First-principles data

- wurtzite InN (P63mc), interstitial H, charge +1: HSE06 (remark: from a small supercell, whose images affect the defect strongly) nearest-neighbor H–N distance 1.03 Å, H–In distance to the 3 nearest In neighbors 2.27 Å, hydrogen–nitrogen separation for the 2nd to 3rd closest neighbouring nitrogen atoms 2.63 Å